At the r2SCAN meta-GGA level, Mo<sub>2</sub>CoPt (Pmmm) shows a permittivity at 633 nm (ε1) of -3.3 and a permittivity at 633 nm (ε2) of 38. At the r2SCAN meta-GGA level, Ti<sub>2</sub>VCo<sub>3</sub> (P4/mmm) shows a permittivity at 633 nm (ε1) of 14 and a permittivity at 633 nm (ε2) of 21. According to r2SCAN+rVV10, CaBi<sub>2</sub>Cu<sub>2</sub>O<sub>4</sub>Te<sub>2</sub> (I4/mmm) has a permittivity at 633 nm (ε1) of 2.3 and a permittivity at 633 nm (ε2) of 1.7. According to r2SCAN meta-GGA, Co<sub>3</sub>Ga (Pmmn) has a permittivity at 633 nm (ε1) of -14 and a permittivity at 633 nm (ε2) of 20. At the r2SCAN meta-GGA level, Y<sub>2</sub>MnGa<sub>6</sub> (Fm-3m) shows a permittivity at 633 nm (ε1) of 4.8 and a permittivity at 633 nm (ε2) of 27. At the r2SCAN meta-GGA level, Ni2Pt2Cu (Immm) shows a permittivity at 633 nm (ε1) of -15 and a permittivity at 633 nm (ε2) of 22. At the r2SCAN meta-GGA level, Ta<sub>4</sub>W<sub>3</sub>Rh (Pmmm) shows a permittivity at 633 nm (ε1) of -7.0 and a permittivity at 633 nm (ε2) of 28. According to r2SCAN meta-GGA, Sc<sub>4</sub>AuSbO (Cmcm) has a permittivity at 633 nm (ε1) of -2.7 and a permittivity at 633 nm (ε2) of 13. At the r2SCAN meta-GGA level, Ca<sub>3</sub>Pd<sub>3</sub>Ag (Cmcm) shows a permittivity at 633 nm (ε1) of -4.3 and a permittivity at 633 nm (ε2) of 11. At the r2SCAN meta-GGA level, TaNb<sub>14</sub>Ge (P4/mmm) shows a permittivity at 633 nm (ε1) of -9.1 and a permittivity at 633 nm (ε2) of 21. According to r2SCAN meta-GGA, Sr<sub>2</sub>Pt<sub>3</sub>AgSb<sub>4</sub> (P-4m2) has a permittivity at 633 nm (ε1) of -3.2 and a permittivity at 633 nm (ε2) of 8.2. At the r2SCAN meta-GGA level, ZrRh5As (P4/mmm) shows a permittivity at 633 nm (ε1) of 5.7 and a permittivity at 633 nm (ε2) of 22.